Computed values

Ca1 O5 Ti2 (Pmmn) (under an applied pressure of 15 GPa) was studied in PBE+rVV10L, where its calculated E_gap equals 1.8 eV.